Relaxed structures from a DFT study of interstitial Li at the Lomer edge dislocation in Si (Fd-3m)

They can include metastable forms and reference structures, such as a clean host or a free molecule. Learned potentials proposed many of the starting structures, and made any amorphous part.

The defect in the dipole's cell (LiSi560, charge +1), relaxed in r2SCAN:
561
Lattice="19.118 -19.3038 -1.9265 19.1181 19.3038 1.9234 0 0 15.3992" pbc="T T T"
Si 19.205 -17.249 0.002
Si 21.222 -15.865 -0.002
Si 17.41 -15.826 0.003
Si 15.894 -11.676 -0.001
Si 19.629 -11.736 -0.002
Si 23.469 -11.732 -0.002
Si 12.126 -11.552 -0.001
Si 25.449 -10.369 -0.002
Si 10.193 -10.29 -0.001
Si 14.049 -10.29 -0.001
Si 17.784 -10.316 -0.002
Si 21.552 -10.344 -0.003
Si 8.275 -6.472 -0.001
Si 12.115 -6.471 -0.001
Si 15.825 -6.308 -0.002
Si 19.528 -6.194 -0.002
Si 23.393 -6.167 -0.003
Si 27.342 -6.039 -0.002
Si 31.27 -6.041 -0.002
Si 10.195 -5.237 -0.001
Si 6.493 -5.023 -0.001
Si 13.898 -5.021 -0.001
Si 17.577 -4.814 -0.002
Si 21.392 -4.806 -0.002
Si 25.283 -4.74 -0.002
Si 33.335 -4.749 0.01
Si 29.307 -4.58 0.006
Si 9.005 -1.245 -0.001
Si 11.386 -1.245 -0.001
Si 5.416 -0.766 0
Si 14.975 -0.764 -0.002
Si 1.547 -0.71 0.005
Si 18.846 -0.709 -0.002
Si 22.717 -0.667 -0.001
Si 35.909 -0.667 0.002
Si 26.656 -0.543 0.002
Si 31.916 -0.543 0.032
Si 18.854 -18.593 1.925
Si 17.584 -14.475 1.93
Si 21.397 -14.494 1.923
Si 19.537 -13.101 1.924
Si 23.398 -13.135 1.922
Si 15.826 -12.988 1.924
Si 10.194 -9.009 1.924
Si 14.05 -9.006 1.923
Si 17.782 -8.981 1.923
Si 21.55 -8.953 1.922
Si 25.446 -8.935 1.923
Si 29.31 -8.928 1.922
Si 8.262 -7.746 1.924
Si 12.125 -7.745 1.924
Si 15.893 -7.62 1.923
Si 19.627 -7.56 1.923
Si 23.468 -7.568 1.922
Si 27.373 -7.485 1.924
Si 10.195 -3.992 1.924
Si 6.585 -3.722 1.924
Si 13.805 -3.721 1.924
Si 17.387 -3.459 1.923
Si 21.212 -3.436 1.923
Si 25.156 -3.343 1.923
Si 33.463 -3.345 1.928
Si 29.299 -3.115 1.927
Si 8.506 -2.477 1.924
Si 11.883 -2.478 1.924
Si 4.99 -2.098 1.925
Si 15.4 -2.097 1.923
Si 19.196 -2.052 1.923
Si 23.051 -2.02 1.923
Si 35.567 -2.025 1.927
Si 27.049 -1.894 1.925
Si 31.557 -1.913 1.941
Si 7.942 1.895 1.924
Si 12.448 1.895 1.924
Si 3.943 2.022 1.926
Si 16.449 2.021 1.923
Si 20.306 2.055 1.923
Si 24.101 2.1 1.924
Si 27.618 2.483 1.925
Si 30.997 2.482 1.93
Si 10.195 3.111 1.924
Si 6.047 3.344 1.924
Si 14.343 3.342 1.924
Si 18.289 3.437 1.924
Si 22.114 3.462 1.924
Si 25.695 3.725 1.924
Si 32.912 3.736 1.925
Si 29.308 3.997 1.924
Si 8.257 7.483 1.924
Si 12.13 7.482 1.924
Si 16.037 7.569 1.924
Si 19.879 7.562 1.924
Si 23.613 7.623 1.923
Si 27.38 7.748 1.923
Si 10.194 8.926 1.924
Si 14.057 8.932 1.924
Si 17.955 8.955 1.924
Si 21.723 8.984 1.923
Si 25.456 9.01 1.923
Si 23.685 12.992 1.923
Si 16.113 13.131 1.924
Si 19.986 13.1 1.927
Si 18.119 14.483 1.937
Si 21.933 14.486 1.925
Si 34.533 2.139 1.975
Si 19.203 -17.247 3.848
Si 21.22 -15.865 3.847
Si 17.395 -15.839 3.848
Si 15.893 -11.675 3.848
Si 19.631 -11.733 3.847
Si 23.469 -11.732 3.847
Si 12.125 -11.55 3.848
Si 25.449 -10.369 3.847
Si 10.192 -10.288 3.849
Si 14.049 -10.289 3.848
Si 17.784 -10.316 3.848
Si 21.554 -10.342 3.847
Si 8.274 -6.472 3.849
Si 12.115 -6.471 3.849
Si 15.825 -6.308 3.848
Si 19.528 -6.193 3.848
Si 23.393 -6.167 3.847
Si 27.345 -6.037 3.848
Si 31.272 -6.037 3.848
Si 10.194 -5.237 3.849
Si 6.491 -5.023 3.849
Si 13.897 -5.022 3.849
Si 17.577 -4.814 3.848
Si 21.392 -4.806 3.848
Si 25.285 -4.74 3.848
Si 9.004 -1.245 3.849
Si 11.386 -1.245 3.849
Si 5.415 -0.766 3.85
Si 14.975 -0.764 3.848
Si 18.846 -0.709 3.848
Si 22.718 -0.667 3.848
Si 35.908 -0.665 3.849
Si 26.659 -0.543 3.849
Si 7.548 0.545 3.849
Si 12.841 0.545 3.849
Si 3.608 0.668 3.85
Si 16.783 0.669 3.848
Si 20.655 0.711 3.848
Si 24.524 0.767 3.848
Si 28.115 1.246 3.848
Si 10.194 4.572 3.849
Si 6.171 4.741 3.849
Si 14.218 4.739 3.849
Si 18.111 4.807 3.849
Si 21.927 4.817 3.849
Si 25.606 5.026 3.849
Si 29.311 5.242 3.849
Si 8.233 6.036 3.849
Si 12.156 6.035 3.849
Si 16.109 6.167 3.849
Si 19.974 6.195 3.849
Si 23.678 6.312 3.848
Si 27.389 6.474 3.848
Si 31.23 6.478 3.848
Si 17.957 10.345 3.849
Si 21.727 10.318 3.849
Si 25.458 10.294 3.848
Si 14.057 10.367 3.849
Si 23.614 11.68 3.848
Si 22.122 15.842 3.849
Si 33.336 -4.745 3.851
Si 29.308 -4.576 3.851
Si 1.545 -0.709 3.851
Si 31.954 -0.542 3.852
Si 34.095 0.76 3.86
Si 30.496 1.246 3.851
Si 33.014 5.033 3.852
Si 16.038 11.731 3.851
Si 19.881 11.736 3.852
Si 12.13 11.817 3.851
Si 18.296 15.869 3.851
Si 20.313 17.25 3.851
Si 18.854 -18.593 5.771
Si 17.584 -14.474 5.766
Si 21.398 -14.494 5.772
Si 19.537 -13.101 5.771
Si 23.399 -13.134 5.772
Si 15.826 -12.988 5.773
Si 10.194 -9.01 5.774
Si 14.05 -9.006 5.773
Si 17.782 -8.981 5.773
Si 21.55 -8.953 5.772
Si 25.447 -8.935 5.772
Si 29.311 -8.928 5.772
Si 8.262 -7.746 5.774
Si 12.125 -7.745 5.774
Si 15.893 -7.62 5.773
Si 19.627 -7.56 5.773
Si 23.468 -7.568 5.772
Si 27.374 -7.485 5.772
Si 10.194 -3.992 5.774
Si 6.585 -3.722 5.774
Si 13.805 -3.721 5.773
Si 17.387 -3.459 5.773
Si 21.212 -3.436 5.772
Si 25.158 -3.342 5.772
Si 33.462 -3.342 5.773
Si 29.306 -3.111 5.772
Si 8.506 -2.477 5.773
Si 11.883 -2.478 5.774
Si 4.989 -2.098 5.774
Si 15.4 -2.097 5.773
Si 19.196 -2.052 5.773
Si 23.052 -2.02 5.773
Si 35.57 -2.024 5.771
Si 27.052 -1.894 5.772
Si 31.563 -1.9 5.772
Si 7.941 1.895 5.774
Si 12.448 1.895 5.774
Si 3.942 2.022 5.774
Si 16.449 2.021 5.773
Si 20.306 2.054 5.773
Si 24.101 2.1 5.773
Si 34.523 2.107 5.772
Si 27.62 2.482 5.772
Si 30.999 2.48 5.774
Si 10.195 3.111 5.774
Si 6.047 3.344 5.774
Si 14.343 3.342 5.774
Si 18.289 3.437 5.773
Si 22.114 3.461 5.773
Si 25.697 3.724 5.773
Si 32.921 3.724 5.772
Si 29.31 3.994 5.773
Si 8.257 7.483 5.774
Si 12.13 7.482 5.774
Si 16.037 7.569 5.774
Si 19.879 7.562 5.773
Si 23.612 7.624 5.773
Si 27.38 7.749 5.772
Si 10.194 8.926 5.774
Si 14.057 8.933 5.774
Si 17.955 8.955 5.774
Si 21.723 8.984 5.774
Si 25.455 9.011 5.773
Si 23.683 12.993 5.773
Si 16.112 13.135 5.775
Si 19.978 13.108 5.773
Si 18.113 14.496 5.775
Si 21.93 14.487 5.774
Si 19.206 -17.249 7.694
Si 21.222 -15.864 7.697
Si 17.411 -15.825 7.691
Si 15.893 -11.675 7.697
Si 19.629 -11.736 7.697
Si 23.469 -11.732 7.697
Si 12.126 -11.552 7.698
Si 25.449 -10.369 7.697
Si 10.193 -10.29 7.699
Si 14.049 -10.29 7.698
Si 17.784 -10.316 7.698
Si 21.552 -10.344 7.697
Si 8.274 -6.472 7.699
Si 12.115 -6.47 7.698
Si 15.825 -6.308 7.698
Si 19.528 -6.193 7.697
Si 23.393 -6.166 7.697
Si 27.345 -6.037 7.696
Si 31.272 -6.037 7.696
Si 10.194 -5.237 7.699
Si 6.491 -5.023 7.699
Si 13.898 -5.021 7.698
Si 17.577 -4.814 7.698
Si 21.392 -4.806 7.697
Si 25.285 -4.74 7.696
Si 33.336 -4.745 7.694
Si 29.308 -4.577 7.693
Si 9.004 -1.245 7.698
Si 11.386 -1.245 7.699
Si 5.415 -0.766 7.699
Si 14.975 -0.764 7.698
Si 1.545 -0.709 7.698
Si 18.846 -0.709 7.698
Si 22.718 -0.667 7.697
Si 35.908 -0.666 7.694
Si 26.658 -0.543 7.696
Si 31.954 -0.542 7.692
Si 7.548 0.545 7.699
Si 12.841 0.545 7.698
Si 3.609 0.669 7.699
Si 16.783 0.669 7.698
Si 20.654 0.711 7.697
Si 24.524 0.767 7.697
Si 34.096 0.76 7.684
Si 28.115 1.246 7.696
Si 30.496 1.245 7.696
Si 10.195 4.572 7.699
Si 6.171 4.741 7.698
Si 14.218 4.74 7.699
Si 18.111 4.807 7.698
Si 21.926 4.817 7.698
Si 25.606 5.025 7.697
Si 33.014 5.033 7.692
Si 29.311 5.242 7.696
Si 8.233 6.036 7.698
Si 12.156 6.035 7.699
Si 16.109 6.167 7.699
Si 19.974 6.195 7.698
Si 23.678 6.311 7.697
Si 27.389 6.474 7.697
Si 31.229 6.479 7.695
Si 17.956 10.346 7.699
Si 21.724 10.32 7.698
Si 25.457 10.294 7.698
Si 14.057 10.368 7.699
Si 16.037 11.731 7.699
Si 19.879 11.741 7.698
Si 23.613 11.681 7.697
Si 12.13 11.818 7.699
Si 22.121 15.843 7.698
Si 18.295 15.868 7.698
Si 20.312 17.25 7.698
Si 18.86 -18.587 9.624
Si 17.581 -14.477 9.622
Si 21.397 -14.494 9.621
Si 19.536 -13.102 9.623
Si 23.399 -13.134 9.621
Si 15.826 -12.987 9.623
Si 10.194 -9.01 9.623
Si 14.05 -9.006 9.623
Si 17.782 -8.981 9.623
Si 21.55 -8.954 9.622
Si 25.446 -8.935 9.622
Si 29.31 -8.928 9.622
Si 8.262 -7.746 9.623
Si 12.125 -7.745 9.623
Si 15.893 -7.62 9.623
Si 19.627 -7.56 9.622
Si 23.468 -7.568 9.621
Si 27.373 -7.485 9.62
Si 10.195 -3.992 9.623
Si 6.585 -3.722 9.623
Si 13.805 -3.721 9.623
Si 17.387 -3.459 9.622
Si 21.212 -3.436 9.622
Si 25.156 -3.343 9.621
Si 33.463 -3.345 9.617
Si 29.298 -3.115 9.617
Si 8.506 -2.477 9.623
Si 11.883 -2.478 9.623
Si 4.99 -2.098 9.624
Si 15.4 -2.097 9.623
Si 19.196 -2.052 9.623
Si 23.051 -2.02 9.622
Si 35.568 -2.025 9.616
Si 27.049 -1.894 9.62
Si 31.557 -1.914 9.602
Si 7.942 1.896 9.623
Si 12.449 1.895 9.623
Si 3.943 2.022 9.623
Si 16.449 2.021 9.623
Si 20.306 2.054 9.622
Si 24.101 2.1 9.622
Si 34.534 2.14 9.567
Si 27.619 2.483 9.618
Si 30.997 2.482 9.617
Si 10.195 3.111 9.623
Si 6.048 3.344 9.623
Si 14.343 3.342 9.623
Si 18.289 3.437 9.623
Si 22.114 3.462 9.623
Si 25.696 3.725 9.622
Si 32.912 3.736 9.618
Si 29.308 3.997 9.621
Si 8.257 7.483 9.623
Si 12.13 7.482 9.623
Si 16.037 7.569 9.623
Si 19.879 7.562 9.623
Si 23.613 7.623 9.622
Si 27.38 7.748 9.622
Si 10.194 8.926 9.623
Si 14.057 8.933 9.623
Si 17.955 8.955 9.623
Si 21.723 8.983 9.621
Si 25.456 9.01 9.622
Si 23.683 12.993 9.622
Si 16.112 13.135 9.623
Si 19.978 13.108 9.623
Si 18.113 14.495 9.622
Si 21.93 14.487 9.622
Si 19.208 -17.246 11.548
Si 21.223 -15.862 11.547
Si 17.404 -15.835 11.547
Si 15.894 -11.675 11.548
Si 19.629 -11.736 11.547
Si 23.469 -11.732 11.547
Si 12.126 -11.552 11.548
Si 25.449 -10.369 11.547
Si 10.193 -10.289 11.548
Si 14.049 -10.29 11.548
Si 17.784 -10.316 11.548
Si 21.553 -10.344 11.547
Si 8.275 -6.473 11.548
Si 12.115 -6.471 11.548
Si 15.825 -6.308 11.548
Si 19.528 -6.193 11.547
Si 23.392 -6.167 11.547
Si 27.342 -6.039 11.546
Si 31.27 -6.041 11.546
Si 10.195 -5.237 11.548
Si 6.493 -5.023 11.548
Si 13.898 -5.022 11.548
Si 17.577 -4.814 11.547
Si 21.392 -4.806 11.547
Si 25.283 -4.74 11.545
Si 33.335 -4.749 11.535
Si 29.306 -4.58 11.538
Si 9.005 -1.244 11.548
Si 11.386 -1.245 11.548
Si 5.416 -0.766 11.548
Si 14.976 -0.764 11.548
Si 1.547 -0.71 11.544
Si 18.846 -0.709 11.547
Si 22.717 -0.667 11.547
Si 35.91 -0.666 11.539
Si 26.656 -0.543 11.544
Si 31.915 -0.544 11.512
Si 7.549 0.546 11.548
Si 12.842 0.546 11.548
Si 3.61 0.67 11.548
Si 16.783 0.669 11.548
Si 20.654 0.712 11.547
Si 24.522 0.768 11.547
Si 34.115 0.819 11.479
Si 28.106 1.251 11.545
Si 30.486 1.261 11.546
Si 10.194 4.572 11.548
Si 6.171 4.741 11.548
Si 14.218 4.739 11.548
Si 18.111 4.807 11.548
Si 21.926 4.817 11.548
Si 25.606 5.026 11.547
Si 33.016 5.032 11.545
Si 29.311 5.242 11.546
Si 8.233 6.036 11.548
Si 12.156 6.035 11.548
Si 16.109 6.167 11.548
Si 19.974 6.195 11.548
Si 23.677 6.312 11.547
Si 27.389 6.474 11.547
Si 31.23 6.478 11.546
Si 17.957 10.345 11.548
Si 21.727 10.317 11.546
Si 25.458 10.294 11.547
Si 14.057 10.367 11.548
Si 16.038 11.731 11.547
Si 19.881 11.736 11.544
Si 23.614 11.68 11.546
Si 12.129 11.817 11.546
Si 22.122 15.842 11.547
Si 18.296 15.868 11.545
Si 20.314 17.25 11.544
Si 18.859 -18.588 13.472
Si 17.581 -14.477 13.473
Si 21.397 -14.494 13.473
Si 19.536 -13.102 13.472
Si 23.399 -13.134 13.472
Si 15.827 -12.987 13.473
Si 10.194 -9.01 13.473
Si 14.05 -9.007 13.473
Si 17.782 -8.981 13.473
Si 21.55 -8.954 13.472
Si 25.446 -8.935 13.472
Si 29.31 -8.929 13.472
Si 8.262 -7.746 13.473
Si 12.125 -7.745 13.473
Si 15.893 -7.62 13.473
Si 19.626 -7.56 13.472
Si 23.468 -7.568 13.472
Si 27.373 -7.485 13.472
Si 10.196 -3.992 13.473
Si 6.589 -3.724 13.473
Si 13.805 -3.721 13.473
Si 17.387 -3.459 13.472
Si 21.211 -3.437 13.472
Si 33.458 -3.37 13.472
Si 25.151 -3.345 13.472
Si 29.267 -3.134 13.472
Si 8.508 -2.477 13.473
Si 11.884 -2.477 13.473
Si 4.996 -2.098 13.474
Si 15.4 -2.097 13.472
Si 19.195 -2.052 13.472
Si 35.658 -2.078 13.47
Si 23.049 -2.019 13.472
Si 27.037 -1.888 13.472
Si 31.519 -1.922 13.472
Li 33.711 -0.6 13.47
Si 7.942 1.895 13.473
Si 12.449 1.895 13.473
Si 3.942 2.022 13.474
Si 16.449 2.021 13.473
Si 20.306 2.054 13.472
Si 24.101 2.1 13.473
Si 34.521 2.123 13.471
Si 27.616 2.484 13.471
Si 30.997 2.482 13.473
Si 10.195 3.111 13.473
Si 6.047 3.344 13.473
Si 14.343 3.342 13.473
Si 18.289 3.437 13.473
Si 22.114 3.462 13.473
Si 25.694 3.727 13.472
Si 32.912 3.733 13.471
Si 29.307 3.997 13.472
Si 8.257 7.483 13.473
Si 12.13 7.482 13.473
Si 16.037 7.569 13.473
Si 19.879 7.562 13.473
Si 23.613 7.624 13.472
Si 27.38 7.749 13.472
Si 10.194 8.925 13.473
Si 14.057 8.932 13.473
Si 17.955 8.955 13.473
Si 21.723 8.984 13.472
Si 25.456 9.011 13.472
Si 23.685 12.992 13.472
Si 16.113 13.131 13.474
Si 19.986 13.1 13.469
Si 18.12 14.483 13.459
Si 21.933 14.486 13.471
Si 7.549 0.546 15.399
Si 12.842 0.545 15.398
Si 3.61 0.67 15.4
Si 16.783 0.669 15.398
Si 20.654 0.712 15.397
Si 24.522 0.768 15.398
Si 28.106 1.251 15.397
Si 30.487 1.262 15.4
Si 10.194 4.572 15.398
Si 6.171 4.741 15.398
Si 14.218 4.74 15.398
Si 18.111 4.807 15.398
Si 21.927 4.817 15.398
Si 25.606 5.026 15.398
Si 33.016 5.032 15.397
Si 29.311 5.241 15.398
Si 8.233 6.036 15.398
Si 12.156 6.035 15.398
Si 16.109 6.167 15.398
Si 19.974 6.196 15.398
Si 23.678 6.312 15.397
Si 27.389 6.474 15.397
Si 31.23 6.478 15.396
Si 17.957 10.344 15.398
Si 21.726 10.318 15.397
Si 25.458 10.294 15.397
Si 14.057 10.367 15.398
Si 16.038 11.729 15.398
Si 19.881 11.738 15.398
Si 23.614 11.68 15.397
Si 12.13 11.817 15.398
Si 18.362 15.821 15.398
Si 22.134 15.838 15.398
Si 20.335 17.255 15.397
Si 34.115 0.818 15.462
